Simulation summary

Pt5Sb5Ta3 [C2] | hybrid DFT (HSE06) | theoretical band-gap energy 1.14 eV